We ran SCAN0 on ordered Hg<sub>0.5</sub>Zn<sub>0.5</sub>Se [Pmc2<sub>1</sub>, #26] and found that its calculated band gap is 1.77 eV. When NaBaSF [P4/nmm, #129] is calculated with DFT-HSE06, the calculated band gap is 4.35 eV. We ran LDA+SOC on tetrataenite (NiFe) and found that its calculated band gap is 0.00 eV. We ran DFT-HSE06 on Sn<sub>2</sub>CuIn [P4/mmm, #123] (using the Ag<sub>2</sub>CuIn cell parameters) and found that its calculated band gap is 0.00 eV. We ran DFT (LDA) on Pt2CuGa [P4/mmm] (on the lattice of Pt2CuAl) and found that its calculated band gap is 0.00 eV. We ran DFT-PBEsol on Co2RhNi3Cd6 [Immm] and found that its calculated band gap is 0.00 eV. When BaTiP<sub>2</sub>O<sub>8</sub> [P-3m1, #164] is calculated with DFT-HSE06, the calculated band gap is 4.16 eV. When BaTiP2O8 (phase not stated) is measured, the band gap is 3.8 eV (298 K). When Ti<sub>3</sub>Nb<sub>3</sub>Au<sub>2</sub> [R32, #155] is calculated with DFT-r2SCAN, the calculated band gap is 0.00 eV. We ran r2SCANh on Pd2P4S11O [P2] and found that its calculated band gap is 1.99 eV. When YScInN<sub>3</sub> [P3m1, #156] (-2.25% biaxial (10-10) strain at constant perpendicular cell length) is calculated with DFT-HSE06, the calculated band gap is 2.14 eV. We ran revTPSS on Ta<sub>2</sub>VCN<sub>2</sub> [Cm, #8] (using the Ta<sub>2</sub>NbCN<sub>2</sub> cell parameters) and found that its calculated band gap is 0.00 eV. We ran AM05 on CaNiSiGe2 [I4mm] (on the lattice of CaPtSiGe2) and found that its calculated band gap is 0.00 eV. We ran AM05 on SrAs<sub>2</sub>S<sub>4</sub> [P1, #1] and found that its calculated band gap is 1.36 eV. When Ca<sub>2</sub>LaTaO<sub>6</sub> [R-3, #148] (using the Sr<sub>2</sub>LaTaO<sub>6</sub> cell parameters) is calculated with DFT-HSE06, the calculated band gap is 5.09 eV. When MgB<sub>2</sub>C<sub>2</sub> [I4/mcm, #140] is calculated with mTASK, the calculated band gap is 1.73 eV. We ran r2SCAN-L on La<sub>3</sub>AlS [Pm-3m, #221] and found that its calculated band gap is 0.00 eV. When Ca<sub>2</sub>MgNP [P4/mmm, #123] is calculated with revPBE0, the calculated band gap is 1.04 eV. When La2MnCo3Ge4 [C222] is calculated with HSEsol, the calculated band gap is 0.00 eV. When Ba10CaLa [I4/mmm] is calculated with WC, the calculated band gap is 0.00 eV. When ordered GaTe<sub>0.5</sub>S<sub>0.5</sub> [R3m, #160] is calculated with r2SCAN+D3(BJ)-ATM, the calculated band gap is 0.00 eV. When TaNbTiN<sub>3</sub> [Amm2, #38] is calculated with DFT-HSE06, the calculated band gap is 0.00 eV. When Gd<sub>2</sub>Ru<sub>3</sub>Pt [R-3m, #166] is calculated with PBEsol+U+SOC, the calculated band gap is 0.00 eV. We ran DFT-HSE06 on Ti<sub>2</sub>CoAl<sub>3</sub> [R-3m, #166] and found that its calculated band gap is 0.00 eV. When Y<sub>2</sub>SeO<sub>5</sub> [Aem2, #39] (using the Bi<sub>2</sub>SeO<sub>5</sub> cell parameters) is calculated with HISS+SOC, the calculated band gap is 5.98 eV.